[HSE06] C₇H₆O₄N₃S₂Cl (P1): computed minimum vertical gap between the valence and conduction bands = 4.52 eV, computed Eg^SOC = 4.47 eV